Computed values

At the r2SCAN ΔSCF on r2SCAN+rVV10 geometries level, a surface As atom (bonded to 3 Ga, and to W of the adsorbate; 0.2 Å below the adsorbate-free surface's top heavy atom) beside intact adsorbed WF6 on clean GaAs(110) (coverage 0.74 per nm²) (remark: its lab check passed, but had no case like this) shows a XPS chemical shift of As 3d5/2 from the substrate component of 0.22 eV, an As 3d5/2 core-level shift excluding final-state screening, relative to the same line of the substrate of 0.15 eV and an As 3d5/2 core-level shift from the substrate line (final-state part only) of 0.07 eV.